Simulation summary

crystal; symmetry; functional; result
Cl5 Fe1 Tl3; I422; DFT-HSE06; calculated band gap 3.36 eV
Cu1 Ru2 Zn9; P4/mmm; DFT-r2SCAN; resistivity times mean free path along worst axis 32.2 ×10⁻¹⁶ Ω m²